scalar-relativistic r2SCAN run on single gas-phase pair of neutral Na and Ba atoms, lowest electronic state found, relative to the separate atoms (remark: not checked against measurements) finished: pair interaction energy at an interatomic distance of 0.5 Å = 1150.5 eV, pair interaction energy at an interatomic distance of 0.6 Å = 682.5 eV, pair interaction energy at an interatomic distance of 0.7 Å = 419.2 eV, pair interaction energy at an interatomic distance of 0.8 Å = 258.6 eV, pair interaction energy at an interatomic distance of 0.9 Å = 163.8 eV, pair interaction energy at an interatomic distance of 1 Å = 108.4 eV
scalar-relativistic ωB97M-V run on single gas-phase pair of neutral Be and I atoms, lowest electronic state found, relative to the separate atoms (remark: not checked against measurements) finished: pair interaction energy at an interatomic distance of 1 Å = 51.26 eV, pair interaction energy at an interatomic distance of 1.1 Å = 34.87 eV, pair interaction energy at an interatomic distance of 1.2 Å = 23.27 eV, pair interaction energy at an interatomic distance of 1.3 Å = 14.95 eV, pair interaction energy at an interatomic distance of 1.4 Å = 9.032 eV, pair interaction energy at an interatomic distance of 1.5 Å = 4.895 eV
scalar-relativistic ωB97M-V run on single gas-phase pair of neutral Rh and W atoms, lowest electronic state found, relative to the separate atoms (remark: not checked against measurements; lacks spin-orbit coupling, which matters here) finished: pair interaction energy at an interatomic distance of 1.8 Å = -0.853 eV, pair interaction energy at an interatomic distance of 2 Å = -2.679 eV
scalar-relativistic PBE0 run on single gas-phase pair of neutral Mn and Ir atoms, lowest electronic state found, relative to the separate atoms (remark: not checked against measurements; lacks spin-orbit coupling, which matters here) finished: pair interaction energy at an interatomic distance of 1 Å = 136.9 eV, pair interaction energy at an interatomic distance of 1.1 Å = 81.64 eV, pair interaction energy at an interatomic distance of 1.2 Å = 47.91 eV, pair interaction energy at an interatomic distance of 1.3 Å = 27.72 eV, pair interaction energy at an interatomic distance of 1.4 Å = 15.79 eV, pair interaction energy at an interatomic distance of 1.5 Å = 8.834 eV
scalar-relativistic ωB97M-V run on single gas-phase pair of neutral Mo and Hg atoms, lowest electronic state found, relative to the separate atoms (remark: not checked against measurements) finished: pair interaction energy at an interatomic distance of 0.4 Å = 7687.6 eV, pair interaction energy at an interatomic distance of 0.45 Å = 5360.8 eV, pair interaction energy at an interatomic distance of 0.5 Å = 3822.5 eV, pair interaction energy at an interatomic distance of 0.6 Å = 2097.5 eV, pair interaction energy at an interatomic distance of 0.7 Å = 1223.0 eV, pair interaction energy at an interatomic distance of 0.8 Å = 726.1 eV
scalar-relativistic ωB97M-V run on an isolated pair of neutral B and Mo atoms, lowest electronic state found, relative to the separate atoms (remark: not checked against measurements) finished: pair interaction energy at an interatomic distance of 0.125 Å = 9730.4 eV, pair interaction energy at an interatomic distance of 0.15 Å = 7028.9 eV, pair interaction energy at an interatomic distance of 0.2 Å = 4114.1 eV, pair interaction energy at an interatomic distance of 0.25 Å = 2669.9 eV, pair interaction energy at an interatomic distance of 0.3 Å = 1794.5 eV, pair interaction energy at an interatomic distance of 0.35 Å = 1229.8 eV
scalar-relativistic LDA run on single gas-phase pair of neutral Ca and Ga atoms, lowest electronic state found, relative to the separate atoms (remark: not checked against measurements) finished: pair interaction energy at an interatomic distance of 0.5 Å = 1140.8 eV, pair interaction energy at an interatomic distance of 0.6 Å = 608.5 eV, pair interaction energy at an interatomic distance of 0.7 Å = 353.8 eV, pair interaction energy at an interatomic distance of 0.8 Å = 221.2 eV, pair interaction energy at an interatomic distance of 0.9 Å = 144.3 eV, pair interaction energy at an interatomic distance of 1 Å = 95.39 eV
scalar-relativistic ωB97M-V run on single gas-phase pair of neutral N and Xe atoms, lowest electronic state found, relative to the separate atoms (remark: not checked against measurements) finished: pair interaction energy at an interatomic distance of 1.8 Å = 2.766 eV, pair interaction energy at an interatomic distance of 2 Å = 2.099 eV, pair interaction energy at an interatomic distance of 2.2 Å = 1.509 eV, pair interaction energy at an interatomic distance of 2.4 Å = 0.826 eV, pair interaction energy at an interatomic distance of 2.6 Å = 0.426 eV, pair interaction energy at an interatomic distance of 2.8 Å = 0.203 eV